First-principles data

According to r2SCAN+D3(BJ), an isolated sheet of Ga3SeS2 (Cm, monoclinic) (2L) has a cleavage energy of 0.29 J/m².

At the r2SCAN+D3(BJ) level, an isolated sheet of Sn2VSe6 (R-3, rhombohedral) (2L) (remark: not the ground state; doubtful: the cells may differ in a second way, such as a distortion that only some of them made, so their differences needn't come from the stated change) shows a cleavage energy of 0.26 J/m².

At the r2SCAN+D3(BJ) level, an isolated sheet of AlPSiS (P3m1, trigonal) (1L) shows a cleavage energy of 0.28 J/m².

At the rVV10 level, a sheet of MgMn2Cl6 (C2/m) (1 layer) (remark: not the ground state) shows a cleavage energy of 0.24 J/m².

According to r2SCAN+D3(BJ), an isolated sheet of BiSbSe2Te (R3m, rhombohedral) (1L) has a cleavage energy of 0.33 J/m².

According to r2SCAN+D3(BJ), a sheet of HfZrV2Se8 (C2/m) (2 layers) has a cleavage energy of 0.42 J/m².

At the rVV10 level, an isolated sheet of VMoS3Se (Cm, monoclinic) (1L) shows a cleavage energy of 0.49 J/m².

According to rVV10, an isolated sheet of Al2Se3 (P3m1, trigonal) (3L) has a cleavage energy of 0.54 J/m².

According to r2SCAN+D3(BJ), a sheet of Hf2ZrS4Se2 (Cm) (2 layers) has a cleavage energy of 0.35 J/m².

At the r2SCAN+D3(BJ) level, an isolated sheet of Al2Mg2Se3Te2 (P-3m1, trigonal) (1L) shows a cleavage energy of 0.25 J/m².

According to r2SCAN+rVV10, an isolated sheet of InSbSe (Pm, monoclinic) (4L) has a cleavage energy of 0.30 J/m².

According to PET-OMAD-S+D3(BJ) (machine-learned potential), an isolated sheet of SnS2 (R-3m, rhombohedral) (1L) has a cleavage energy of 0.49 J/m².

At the rVV10 level, an isolated sheet of PbInClI2 (Cmcm, orthorhombic) (1L) shows a cleavage energy of 0.48 J/m².

At the HSE06+D3 level, an isolated sheet of Ga4Se3S (Pmc2_1, orthorhombic) (2L) shows a cleavage energy of 0.20 J/m².

According to SevenNet-0+D3(BJ) (machine-learned potential), an isolated sheet of PtSn4S10 (C2/m, monoclinic) (1L) has a cleavage energy of 0.33 J/m².

According to HSE06+D3, an isolated sheet of AlCdCl4 (P-1, triclinic) (2L) has a cleavage energy of 0.11 J/m².

At the HSE06+D3 level, a sheet of Hf3Zr2SSe9 (Cm) (2 layers) shows a cleavage energy of 0.26 J/m².

According to rVV10, an isolated sheet of HfTeSe4 (P2/m, monoclinic) (2L) has a cleavage energy of 0.39 J/m².

At the rVV10 level, an isolated sheet of Mo2S2SeTe (Pm, monoclinic) (1L) shows a cleavage energy of 0.46 J/m².

At the rVV10 level, an isolated sheet of LiH2N (C2/c, monoclinic) (2L) shows a cleavage energy of 0.24 J/m².

At the r2SCAN+D3(BJ) level, a sheet of Hf4ZrSTe9 (Cm) (1 layer) shows a cleavage energy of 0.34 J/m².

According to r2SCAN+D3(BJ), an isolated sheet of HgSnSe2 (R3m, rhombohedral) (2L) has a cleavage energy of 0.38 J/m².

According to rVV10, an isolated sheet of Sn2HfS3Se3 (R3, rhombohedral) (2L) has a cleavage energy of 0.37 J/m².

At the r2SCAN+D3(BJ) level, an isolated sheet of TiHf3S4Se4 (Pm, monoclinic) (1L) shows a cleavage energy of 0.35 J/m².

According to r2SCAN+rVV10, an isolated sheet of Bi2MgTe4 (R-3m, rhombohedral) (1L) has a cleavage energy of 0.30 J/m².

At the r2SCAN+D3(BJ) level, an isolated sheet of GaTe (R-3m, rhombohedral) (1L) shows a cleavage energy of 0.25 J/m².

According to DFT-LDA, a sheet of LiScI4 (C2/m) (1 layer) has a cleavage energy of 0.19 J/m².

According to rev-vdW-DF2, an isolated sheet of Ge2AlTaO6 (R3, rhombohedral) (2L) has a cleavage energy of 0.20 J/m².

According to r2SCAN+D3(BJ), an isolated sheet of Y2CI2 (P-3m1, trigonal) (2L) has a cleavage energy of 0.28 J/m².

At the r2SCAN+D3(BJ) level, an isolated sheet of VMoS4 (C2/m, monoclinic) (1L) shows a cleavage energy of 0.48 J/m².

According to HSE06+D3, an isolated sheet of ZrS2 (R-3m, rhombohedral) (4L) has a cleavage energy of 0.24 J/m².

According to r2SCAN+D3(BJ), an isolated sheet of Mo2WSSe5 (Cm, monoclinic) (1L) has a cleavage energy of 0.44 J/m².